Simulation summary

molybdenum ditelluride (MoTe$_2$), freestanding sheet, two layers, parallel, Te over Mo by DFT-PBEsol (remark: doubtful) => VBM depth below vacuum 4.86 eV
indium monosulfide (InS), freestanding sheet, two layers, turned 180°, S over In by DFT (LDA) => conduction band minimum below the vacuum level 5.06 eV
CaCl2-type calcium bromide in Pnnm by DFT-PBE => theoretical E$_{gap}$ 4.61 eV
LuIr$_3$B$_2$ in P6/mmm by SCAN => volume per atom 12.7 A^3/atom
indium(III) sulfide (In$_2$S$_3$), freestanding sheet by PBE+D3 => VBM depth below vacuum 6.87 eV
indium monotelluride (InTe), freestanding sheet, two layers, turned 180°, Te over In by DFT-r2SCAN (remark: doubtful: it includes the strain energy of another functional's geometry) => bilayer E$_{bind}$ per unit area 0.023 J/m^2
Cs$_2$AgAuO$_2$ in Amm2, 2 + 2 superlattice by DFT-r2SCAN => CBM effective mass 0.94 m_0
InGaS2, sheet, two layers, turned 180°, S over Ga by DFT (LDA) (remark: doubtful) => conduction band minimum below the vacuum level 4.56 eV
Mg3Zn3S2Se4 in P-4m2, 1 + 1 superlattice by PBEsol+D3(BJ) => theoretical E$_{gap}$ 1.84 eV
NbSSe, freestanding sheet, two layers, parallel, Se over a hollow by rSCAN (remark: doubtful) => work function φ 6.04 eV
Bi$_2$Zn in I4/mmm by DFT-PBEsol => D(E) averaged from about 0.4 eV below to about 0.4 eV above E$_F$ 0.541 states/eV per atom
ordered NaAgTe$_{0.5}$Se$_{0.5}$ in P4mm, 1 + 1 superlattice by SevenNet-0 (machine-learned potential) => heat of formation -0.59 eV atom⁻¹